When an ordered monolayer of the carboxylic acid C19H38O2 (R-COOH → RCOO* + ½ H2, R = octadecyl) on bare Pt(111) surface (3.75 molecules per square nanometre, with 1 in the computational cell) is calculated with optB88-vdW on rev-vdW-DF2 geometries (remark: not checked against measurements; noisy by about 0.05 eV), the work function Φ of the uncoated substrate is 6.00 eV.